Sr2HfSnO6 (space group C2/m), +2% biaxial strain in the (001) plane
functional: DFT (PBE)
E_strained − E_unstrained: 9.071 meV atom⁻¹
average in-plane stress (tensile positive): 5.184 GPa

ordered Mg0.5Zn0.5O (space group Pmc21), +3% uniaxial strain along [100], other dimensions held
functional: DFT (PBEsol)
lowest zone-centre optic mode frequency (negative when imaginary): 101.5 cm-1
average electronic part of the relative permittivity: 3.819
orientationally averaged refractive index in the long-wavelength limit: 1.954